With r2SCAN, we obtain for ZrW (space group #150) an E_form of -0.07 eV atom⁻¹.

With r2SCAN, we obtain for LuFe (space group #63) an E_form of 0.07 eV atom⁻¹.

With r2SCAN+rVV10, we obtain for Nb2SeS2 (space group #5) an E_form of -1.25 eV atom⁻¹.

Calculations on rock-salt CoC with r2SCAN+rVV10 yield an E_form of 0.83 eV atom⁻¹.

Calculations on Sc2InN3 (space group P-3m1) with r2SCAN yield an E_form of -1.40 eV atom⁻¹.

Calculations on Co2ZnSi (space group Fm-3m) with r2SCAN yield an E_form of -0.24 eV atom⁻¹.

Calculations on CoAs2 (space group Pnnm) with r2SCAN yield an E_form of -0.26 eV atom⁻¹. In the lab, CoAs2 (Pnnm) shows a formation enthalpy of -22 kcal/mol (marcasite, 298 K).

Calculations on Ca2Cu5N3 (space group #65) with r2SCAN yield an E_form of -0.17 eV atom⁻¹.

With r2SCAN, we obtain for HfMo3O6 (space group R-3) an E_form of -2.30 eV atom⁻¹.

Calculations on MnZrO3 (space group #161) with r2SCAN+U yield an E_form of -3.06 eV atom⁻¹.

Calculations on Sc3Se3S (space group #2) with r2SCAN+rVV10 yield an E_form of -2.04 eV atom⁻¹.

Calculations on SiI2F2 (space group #42) with SCAN yield an E_form of -1.83 eV atom⁻¹.

With r2SCAN, we obtain for Co2Al2Si3 (space group P-1) an E_form of -0.31 eV atom⁻¹.

Calculations on Li5Cd4In2VS12 (space group #81) with r2SCAN yield an E_form of -1.04 eV atom⁻¹.

With r2SCAN+rVV10, we obtain for ZnBeSe2 (space group #122) an E_form of -0.88 eV atom⁻¹.

With r2SCAN+rVV10, we obtain for CuZnCoFeS4 (space group #82) an E_form of -0.61 eV atom⁻¹.

With r2SCAN, we obtain for Mo3B4O15 (space group #6) an E_form of -2.25 eV atom⁻¹.

With r2SCAN+rVV10, we obtain for HfNi4As4 (space group Pm) an E_form of -0.48 eV atom⁻¹.

With r2SCAN, we obtain for Ni4Pd4Te (space group #139) an E_form of 0.02 eV atom⁻¹.

Calculations on Y2PtSe4 (space group #123) with r2SCAN+rVV10 yield an E_form of -1.48 eV atom⁻¹.

With r2SCAN, we obtain for K2Hg2O2(O2) (space group Cmmm) an E_form of -0.80 eV atom⁻¹.

With r2SCAN+U+rVV10, we obtain for TiSbCO5 (space group #12) an E_form of -2.04 eV atom⁻¹.

Calculations on ScAl2N3 (space group #156) with r2SCAN yield an E_form of -1.73 eV atom⁻¹.

With r2SCAN+rVV10, we obtain for SbSe2 (space group C2/m) (no spin) an E_form of -0.23 eV atom⁻¹.

With r2SCAN+rVV10, we obtain for Ca2SBr2 (space group #164) an E_form of -2.36 eV atom⁻¹.

With r2SCAN+U, we obtain for inverse spinel CuFe2O4 (space group #74) an E_form of -1.42 eV atom⁻¹. When CuFe2O4 (phase not stated) is measured, the formation enthalpy is -231.35 kcal/mol, or -1.4332 eV/atom (298 K).

With r2SCAN+rVV10, we obtain for wurtzite InBi an E_form of -0.03 eV atom⁻¹.

Calculations on KClO3 (space group I-42m) with r2SCAN yield an E_form of -0.83 eV atom⁻¹. In the lab, KClO3 (monoclinic, P21/m) shows a formation enthalpy of -93.5 kcal/mol (298 K).

Calculations on Ni2InAlO5 (space group #2) with r2SCAN+U yield an E_form of -1.99 eV atom⁻¹.

With r2SCAN+rVV10, we obtain for MgHfPt2Sb2 (space group #122) an E_form of -0.94 eV atom⁻¹.

With r2SCAN, we obtain for Ba2NiRuTe6 (space group P21/c) an E_form of -0.95 eV atom⁻¹.

Calculations on Ti2MoAs5 (space group C2/m) with r2SCAN+rVV10 yield an E_form of -0.56 eV atom⁻¹.